DFT results

Q: What does r2SCAN give for a Ga atom (bonded to 4 O at 1.81 to 1.89 Å) (the highest in coupling of 3 such) in InGaZnO4 (amorphous, low density, 5.24 g/cm³) (defect-free, quenched sample 1) (remark: such values missed their lab check; a learned potential made the glass; the sign means little, as η is near 1)?
A: The ⁷¹Ga quadrupole coupling C_Q (eQV_zz/h) is 19.5 MHz and the EFG tensor asymmetry is 0.98.